HISS predicts that Al on Si's site with added H near the interface of nitrided SiO2 on 4H-SiC(11-20) (2.1 Å into the 4H-SiC from interface 1) (remark: one site in one model; one charge is only metastable; the passivant doesn't stay bonded at the defect; its depth differs with its charge; the same calculation in HSE06 missed its lab check) has an Et − Ev (0/-1), 4H-SiC of 5.29 eV.